| formula | space group | system | method | E_surf [J/m2] |
|---|---|---|---|---|
| Mg4Ag3Sn(0001) surface | R-3m | - | r2SCAN meta-GGA | 0.83 |
| TiNbRe2 | Fm-3m | (221) surface | r2SCAN meta-GGA | 3.41 |
| Fe7Ge | I4/mmm | (001) surface | r2SCAN meta-GGA | 1.95 |
| Pd2Cu13(113) surface | P-1 | - | r2SCAN meta-GGA | 1.53 |